Within rev-vdW-DF2, V2CAs2 in R-3m is found to have an enthalpy of formation of -0.42 eV/atom.